First-principles data

According to HSE06 hybrid DFT, Li2Ge2O5 (Ccc2) has a theoretical band gap of 5.36 eV. At the r2SCAN meta-GGA level, the (010) surface of KB4CN3 (Pmm2) shows a surface energy σ of 0.35 J/m². At the r2SCAN+U level, Mg3V2O8 (P21/c) shows a bulk modulus B_0 of 71 GPa. At the r2SCAN meta-GGA level, Ti₄Ir₇Ge₆ (Im3̄m, #229) shows a shear modulus μ of 96 GPa and a Young's modulus E of 251 GPa. At the r2SCAN meta-GGA level, Y₃PdAu (Pmc2₁, #26) shows an average volume per atom of 24.8 Å³ per atom. At the r2SCAN meta-GGA level, Ta₆In₃C₄ (R3̄m, #166) shows an average volume per atom of 15.3 Å³ per atom. According to r2SCAN meta-GGA, the half-Heusler ZrIrAs(3 3 1) surface (remark: may be polar) has a surface energy σ of 1.90 J/m². According to r2SCAN meta-GGA, the LiNiCuSi(3 3 1) surface (F4̄3m, #216) (spin-unpolarized) has a surface energy σ of 1.30 J/m². According to r2SCAN meta-GGA, AgBO2 (P21/c) has an enthalpy of formation of -1.62 eV per atom. According to TASK, Th₂HfTaON₅ (Pc, #7) has a theoretical band gap of 2.30 eV. At the the study of a defect in HSE06 (with r2SCAN's lattice and size correction) level, Zr on Al's site in GaAl2As3 (Cc) shows a distance of the deepest charge transition level from the closer band edge, calculated with HSE06 of 0.74 eV and an E_C − E_D for Zr (HSE06) of 0.74 eV. At the the study of adsorption in HSE06+D4 (starting from r2SCAN's structures) level, the Y₂BiScO₆(0001) surface (R3̄, #148) shows a ΔE_ads(H₂O) at the HSE06-D4 level of -0.56 eV.